Computed values

- Mg2CdZnTe4 (space group P-4m2): r2SCAN mean atomic volume 32.8 Å³/atom